Relaxed structures from a DFT study of the reaction O-H* + InMe3 → O-InMe2* + CH4 (first ligand exchange) on hydroxylated monoclinic ZrO2(001), with 7.5 bridging OH per nm²

They can include metastable forms, forms that only their symmetry keeps from distorting, and reference structures, such as a clean host or a free molecule. Many lattices were held, and may come from another functional. Learned potentials proposed many of the starting structures, and made any amorphous part.

A slab (2 C, 21 H, 1 In, 72 O and 32 Zr atoms), relaxed in r2SCAN+rVV10 with the first 36 atoms held:
128
Lattice="10.2553 0 0 0 10.4642 0 0 0 27.5" pbc="T T F"
H 3.344 1.965 6.001
H 8.471 1.965 6.001
H 3.344 7.197 6
H 8.47 7.197 6.002
O 3.894 1.322 6.456
O 9.021 1.323 6.457
O 3.893 6.554 6.456
O 9.021 6.554 6.457
H 0.603 0.282 6.557
H 5.73 0.278 6.562
H 0.602 5.511 6.561
H 5.73 5.51 6.561
O 4.349 3.903 6.783
O 9.478 3.904 6.783
O 4.349 9.136 6.783
O 9.477 9.136 6.783
O 1.222 0.825 7.076
O 6.349 0.824 7.077
O 1.222 6.057 7.077
O 6.349 6.056 7.077
Zr 3.026 5.014 7.702
Zr 8.153 5.014 7.702
Zr 3.026 10.246 7.702
Zr 8.154 10.246 7.702
Zr 5.121 2.435 7.93
Zr 10.249 2.435 7.93
Zr 5.122 7.667 7.93
Zr 10.249 7.667 7.93
O 1.74 3.493 8.247
O 6.868 3.492 8.246
O 1.74 8.725 8.247
O 6.868 8.724 8.246
O 3.649 1.244 9.036
O 8.777 1.244 9.037
O 3.649 6.476 9.036
O 8.777 6.476 9.037
O 4.07 3.926 9.341
O 9.198 3.924 9.34
O 4.069 9.158 9.338
O 9.2 9.156 9.335
O 0.866 1.634 9.836
O 5.987 1.645 9.846
O 0.866 6.864 9.837
O 5.987 6.875 9.848
Zr 2.5 2.798 10.24
Zr 7.627 2.801 10.243
Zr 2.499 8.03 10.238
Zr 7.63 8.032 10.239
Zr 4.762 0.225 10.675
Zr 9.892 0.223 10.673
Zr 4.766 5.454 10.681
Zr 9.888 5.455 10.675
O 1.309 4.272 11.006
O 6.447 4.287 10.998
O 1.311 9.506 11.001
O 6.447 9.522 10.986
O 3.19 1.339 11.625
O 8.318 1.335 11.63
O 3.19 6.572 11.636
O 8.32 6.567 11.625
O 3.66 3.879 11.928
O 8.789 3.879 11.931
O 3.662 9.116 11.921
O 8.793 9.108 11.917
O 0.414 0.941 12.552
O 5.527 0.924 12.571
O 0.418 6.176 12.551
O 5.527 6.152 12.577
Zr 2.092 4.996 12.876
Zr 7.231 4.996 12.89
Zr 2.1 10.233 12.879
Zr 7.223 10.223 12.872
Zr 4.346 2.421 13.321
Zr 9.471 2.412 13.318
Zr 4.347 7.665 13.308
Zr 9.48 7.652 13.309
O 0.855 3.589 13.715
O 6.011 3.555 13.694
O 0.88 8.8 13.714
O 6.018 8.77 13.667
O 2.778 1.289 14.216
O 7.884 1.295 14.224
O 2.761 6.536 14.247
O 7.932 6.526 14.215
O 3.205 3.983 14.508
O 8.351 3.977 14.529
O 3.217 9.214 14.511
O 8.347 9.211 14.493
O 10.206 1.726 15.29
O 5.072 7.007 15.31
O 10.241 6.979 15.328
O 5.07 1.787 15.352
Zr 6.853 2.789 15.626
Zr 1.645 2.857 15.646
Zr 1.72 8.034 15.606
Zr 6.867 7.993 15.597
Zr 3.857 5.442 15.817
Zr 8.927 0.21 15.854
Zr 3.778 0.258 15.863
Zr 8.996 5.408 15.901
O 5.661 4.466 16.393
O 0.523 9.678 16.413
O 5.617 9.651 16.392
O 0.47 4.339 16.506
O 7.525 6.475 16.737
O 7.611 1.318 16.795
O 2.439 1.363 16.793
H 6.303 5.112 16.777
O 2.532 6.539 16.86
H 6.235 10.211 16.898
H 1.133 10.281 16.883
O 3.016 3.933 17.097
O 8.064 3.882 17.127
O 2.944 9.136 17.088
O 8.08 9.091 17.056
H 8.62 3.2 17.517
H 3.551 8.506 17.489
H 3.536 3.27 17.561
H 8.582 8.498 17.628
H 0.082 7.879 18.157
In 1.282 5.368 18.275
H 9.02 6.7 18.475
C 10.065 6.954 18.674
H 1.972 3.176 19.727
H 10.154 7.136 19.749
C 2.093 4.243 19.927
H 3.16 4.456 20.025
H 1.593 4.495 20.864

A slab (2 C, 21 H, 1 In, 72 O and 32 Zr atoms), relaxed in r2SCAN+rVV10 with the first 36 atoms held:
128
Lattice="10.2553 0 0 0 10.4642 0 0 0 27.5" pbc="T T F"
H 3.344 1.965 6.001
H 8.471 1.965 6.001
H 3.344 7.197 6
H 8.47 7.197 6.002
O 3.894 1.322 6.456
O 9.021 1.323 6.457
O 3.893 6.554 6.456
O 9.021 6.554 6.457
H 0.603 0.282 6.557
H 5.73 0.278 6.562
H 0.602 5.511 6.561
H 5.73 5.51 6.561
O 4.349 3.903 6.783
O 9.478 3.904 6.783
O 4.349 9.136 6.783
O 9.477 9.136 6.783
O 1.222 0.825 7.076
O 6.349 0.824 7.077
O 1.222 6.057 7.077
O 6.349 6.056 7.077
Zr 3.026 5.014 7.702
Zr 8.153 5.014 7.702
Zr 3.026 10.246 7.702
Zr 8.154 10.246 7.702
Zr 5.121 2.435 7.93
Zr 10.249 2.435 7.93
Zr 5.122 7.667 7.93
Zr 10.249 7.667 7.93
O 1.74 3.493 8.247
O 6.868 3.492 8.246
O 1.74 8.725 8.247
O 6.868 8.724 8.246
O 3.649 1.244 9.036
O 8.777 1.244 9.037
O 3.649 6.476 9.036
O 8.777 6.476 9.037
O 4.073 3.926 9.331
O 9.198 3.925 9.337
O 4.069 9.157 9.34
O 9.2 9.158 9.337
O 0.863 1.639 9.842
O 0.861 6.873 9.844
O 5.988 6.877 9.845
O 5.985 1.644 9.85
Zr 2.503 2.8 10.236
Zr 7.629 2.799 10.24
Zr 2.5 8.032 10.243
Zr 7.63 8.032 10.24
Zr 4.762 0.219 10.68
Zr 9.892 0.225 10.676
Zr 4.766 5.453 10.672
Zr 9.887 5.457 10.677
O 1.314 4.283 10.991
O 6.451 4.291 10.987
O 1.317 9.516 11
O 6.448 9.519 10.99
O 3.188 1.336 11.636
O 8.32 1.337 11.63
O 3.189 6.566 11.632
O 8.314 6.569 11.631
O 3.667 3.872 11.896
O 8.792 3.878 11.922
O 3.66 9.105 11.931
O 8.795 9.11 11.92
O 0.41 0.938 12.565
O 5.527 0.914 12.573
O 5.524 6.148 12.575
O 0.404 6.169 12.564
Zr 2.108 5.011 12.856
Zr 7.226 4.995 12.875
Zr 2.098 10.228 12.881
Zr 7.229 10.227 12.875
Zr 4.351 2.426 13.302
Zr 9.476 2.426 13.318
Zr 4.35 7.646 13.335
Zr 9.48 7.662 13.32
O 6.022 3.532 13.667
O 0.876 3.582 13.694
O 0.883 8.797 13.698
O 6.013 8.78 13.68
O 2.768 1.303 14.25
O 7.902 1.302 14.221
O 2.754 6.532 14.24
O 7.895 6.536 14.226
O 3.235 3.996 14.441
O 8.34 3.989 14.506
O 3.224 9.226 14.518
O 8.346 9.223 14.499
O 5.07 1.776 15.334
O 10.217 1.775 15.326
O 5.062 7.026 15.344
O 10.198 7.013 15.344
Zr 1.736 2.846 15.565
Zr 6.845 2.792 15.615
Zr 1.723 8.02 15.634
Zr 6.838 8.02 15.609
Zr 3.825 0.218 15.858
Zr 8.95 0.227 15.853
Zr 3.779 5.415 15.883
Zr 8.917 5.463 15.863
O 0.473 4.444 16.422
O 5.666 4.478 16.373
O 0.524 9.673 16.441
O 5.656 9.7 16.4
O 2.437 1.301 16.842
O 7.598 1.312 16.778
H 6.281 5.1 16.814
O 7.571 6.55 16.796
O 2.473 6.585 16.815
H 6.291 10.309 16.833
H 1.123 5.022 16.867
H 1.144 10.277 16.897
O 2.935 3.878 16.959
O 8.077 3.89 17.089
O 8.093 9.127 17.073
O 2.993 9.154 17.111
H 8.633 3.237 17.525
H 3.539 8.473 17.517
H 8.632 8.477 17.532
H 5.429 1.223 18.498
In 3.004 2.522 18.625
H 5.673 2.951 18.772
H 0.442 3.308 18.915
C 5.062 2.09 19.053
C 1.091 2.736 19.582
H 0.65 1.751 19.754
H 5.204 1.885 20.115
H 1.156 3.257 20.538

A slab (2 C, 21 H, 1 In, 72 O and 32 Zr atoms), relaxed in r2SCAN+rVV10 with the first 36 atoms held:
128
Lattice="10.2553 0 0 0 10.4642 0 0 0 27.5" pbc="T T F"
H 3.344 1.965 6.001
H 8.471 1.965 6.001
H 3.344 7.197 6
H 8.47 7.197 6.002
O 3.894 1.322 6.456
O 9.021 1.323 6.457
O 3.894 6.554 6.456
O 9.021 6.554 6.456
H 0.603 0.282 6.557
H 5.73 0.278 6.562
H 0.602 5.511 6.561
H 5.73 5.51 6.561
O 4.349 3.903 6.783
O 9.478 3.904 6.783
O 4.349 9.136 6.783
O 9.477 9.136 6.783
O 1.222 0.825 7.076
O 6.349 0.824 7.078
O 1.222 6.057 7.077
O 6.349 6.056 7.077
Zr 3.026 5.014 7.702
Zr 8.153 5.014 7.702
Zr 3.026 10.246 7.702
Zr 8.154 10.246 7.702
Zr 5.121 2.435 7.93
Zr 10.249 2.435 7.93
Zr 5.122 7.667 7.93
Zr 10.249 7.667 7.93
O 1.74 3.493 8.247
O 6.868 3.492 8.246
O 1.74 8.725 8.247
O 6.868 8.724 8.246
O 3.649 1.244 9.036
O 8.777 1.244 9.037
O 3.649 6.476 9.036
O 8.777 6.476 9.036
O 4.073 3.926 9.331
O 9.198 3.925 9.337
O 4.069 9.157 9.34
O 9.199 9.158 9.337
O 0.863 1.639 9.843
O 0.861 6.873 9.845
O 5.988 6.876 9.846
O 5.985 1.643 9.851
Zr 2.503 2.8 10.236
Zr 7.629 2.798 10.24
Zr 2.5 8.032 10.243
Zr 7.63 8.032 10.24
Zr 4.762 0.219 10.68
Zr 9.892 0.225 10.677
Zr 4.765 5.453 10.673
Zr 9.886 5.456 10.677
O 1.314 4.283 10.991
O 6.45 4.29 10.988
O 1.317 9.516 11
O 6.448 9.519 10.991
O 3.188 1.335 11.635
O 8.319 1.336 11.63
O 3.189 6.565 11.632
O 8.313 6.569 11.631
O 3.667 3.872 11.896
O 8.792 3.878 11.922
O 3.66 9.104 11.931
O 8.795 9.109 11.92
O 0.409 0.936 12.566
O 5.526 0.914 12.573
O 5.523 6.147 12.576
O 0.403 6.167 12.565
Zr 2.108 5.011 12.857
Zr 7.225 4.995 12.876
Zr 2.097 10.227 12.881
Zr 7.228 10.226 12.875
Zr 4.352 2.426 13.303
Zr 9.475 2.425 13.318
Zr 4.35 7.645 13.336
Zr 9.48 7.662 13.32
O 6.021 3.533 13.67
O 0.877 3.579 13.692
O 0.884 8.794 13.698
O 6.012 8.78 13.682
O 2.769 1.303 14.248
O 7.9 1.301 14.222
O 2.754 6.531 14.242
O 7.894 6.536 14.227
O 3.234 3.997 14.441
O 8.339 3.988 14.505
O 3.224 9.226 14.518
O 8.345 9.222 14.499
O 5.07 1.777 15.336
O 10.214 1.775 15.327
O 5.061 7.024 15.347
O 10.198 7.014 15.345
Zr 1.735 2.846 15.563
Zr 6.846 2.79 15.618
Zr 1.725 8.017 15.635
Zr 6.837 8.02 15.611
Zr 3.825 0.217 15.858
Zr 8.949 0.225 15.854
Zr 3.781 5.41 15.886
Zr 8.918 5.462 15.863
O 0.477 4.448 16.418
O 5.668 4.475 16.38
O 0.524 9.672 16.44
O 5.658 9.701 16.401
O 2.425 1.291 16.834
O 7.594 1.308 16.779
H 6.284 5.1 16.818
O 7.571 6.55 16.796
O 2.468 6.576 16.816
H 6.293 10.316 16.827
H 1.128 5.035 16.853
H 1.146 10.283 16.884
O 2.939 3.867 16.958
O 8.084 3.889 17.089
O 2.996 9.149 17.11
O 8.095 9.125 17.075
H 8.653 3.249 17.529
H 3.547 8.472 17.515
H 8.639 8.474 17.528
H 5.313 1.085 18.563
In 2.963 2.506 18.624
H 5.655 2.812 18.738
C 5.001 2.003 19.07
H 0.378 1.942 19.163
H 0.599 3.704 19.198
C 1.022 2.751 19.52
H 5.141 1.85 20.141
H 1.042 2.718 20.61

A slab (2 C, 21 H, 1 In, 72 O and 32 Zr atoms), relaxed in r2SCAN+rVV10 with the first 36 atoms held:
128
Lattice="10.2553 0 0 0 10.4642 0 0 0 27.5" pbc="T T F"
H 3.344 1.965 6.001
H 8.471 1.965 6.001
H 3.344 7.197 6
H 8.47 7.197 6.002
O 3.894 1.322 6.456
O 9.021 1.323 6.457
O 3.894 6.554 6.456
O 9.021 6.554 6.456
H 0.603 0.282 6.557
H 5.73 0.278 6.562
H 0.602 5.511 6.561
H 5.73 5.51 6.561
O 4.349 3.903 6.783
O 9.478 3.904 6.783
O 4.349 9.136 6.783
O 9.477 9.136 6.783
O 1.222 0.825 7.076
O 6.349 0.824 7.078
O 1.222 6.057 7.077
O 6.349 6.056 7.077
Zr 3.026 5.014 7.702
Zr 8.153 5.014 7.702
Zr 3.026 10.246 7.702
Zr 8.154 10.246 7.702
Zr 5.121 2.435 7.93
Zr 10.249 2.435 7.93
Zr 5.122 7.667 7.93
Zr 10.249 7.667 7.93
O 1.74 3.493 8.247
O 6.868 3.492 8.246
O 1.74 8.725 8.247
O 6.868 8.724 8.246
O 3.649 1.244 9.036
O 8.777 1.244 9.037
O 3.649 6.476 9.036
O 8.777 6.476 9.036
O 4.073 3.926 9.331
O 9.198 3.925 9.338
O 4.069 9.157 9.34
O 9.199 9.158 9.337
O 0.863 1.638 9.842
O 0.861 6.873 9.845
O 5.988 6.876 9.845
O 5.985 1.643 9.85
Zr 2.502 2.8 10.236
Zr 7.629 2.798 10.24
Zr 2.5 8.032 10.243
Zr 7.63 8.032 10.24
Zr 4.762 0.219 10.68
Zr 9.891 0.224 10.676
Zr 4.765 5.453 10.672
Zr 9.886 5.457 10.677
O 1.313 4.283 10.991
O 6.45 4.29 10.988
O 1.316 9.515 11
O 6.448 9.518 10.991
O 3.188 1.336 11.635
O 8.318 1.335 11.63
O 3.189 6.565 11.632
O 8.313 6.568 11.631
O 3.667 3.872 11.896
O 8.792 3.877 11.922
O 3.66 9.104 11.931
O 8.794 9.109 11.92
O 0.41 0.937 12.565
O 5.527 0.914 12.572
O 5.523 6.147 12.575
O 0.403 6.168 12.565
Zr 2.107 5.01 12.857
Zr 7.225 4.994 12.875
Zr 2.097 10.227 12.88
Zr 7.228 10.226 12.875
Zr 4.352 2.426 13.302
Zr 9.475 2.425 13.318
Zr 4.349 7.644 13.335
Zr 9.479 7.662 13.32
O 6.021 3.532 13.668
O 0.876 3.579 13.693
O 0.882 8.795 13.698
O 6.01 8.78 13.682
O 2.768 1.302 14.248
O 7.9 1.302 14.222
O 2.753 6.529 14.241
O 7.893 6.535 14.226
O 3.234 3.994 14.442
O 8.339 3.988 14.506
O 3.222 9.224 14.517
O 8.344 9.222 14.498
O 5.071 1.774 15.333
O 10.216 1.773 15.326
O 5.06 7.024 15.345
O 10.196 7.013 15.345
Zr 1.735 2.845 15.564
Zr 6.845 2.79 15.616
Zr 1.722 8.017 15.634
Zr 6.836 8.019 15.61
Zr 3.826 0.215 15.856
Zr 8.949 0.225 15.853
Zr 3.778 5.411 15.886
Zr 8.915 5.461 15.863
O 0.472 4.444 16.419
O 5.666 4.476 16.375
O 0.523 9.671 16.442
O 5.656 9.698 16.403
O 2.435 1.293 16.835
O 7.595 1.308 16.779
H 6.281 5.102 16.813
O 7.568 6.548 16.796
O 2.47 6.581 16.816
H 6.291 10.309 16.832
H 1.123 5.025 16.86
H 1.146 10.278 16.89
O 2.931 3.873 16.961
O 8.079 3.888 17.089
O 8.094 9.123 17.072
O 2.994 9.15 17.109
H 8.643 3.245 17.53
H 3.539 8.467 17.511
H 8.634 8.473 17.53
H 5.375 1.19 18.551
In 2.966 2.509 18.628
H 5.64 2.929 18.735
C 5.025 2.089 19.065
H 0.528 3.574 19.124
H 0.432 1.803 19.246
C 1.018 2.684 19.524
H 5.175 1.937 20.135
H 1.045 2.751 20.612
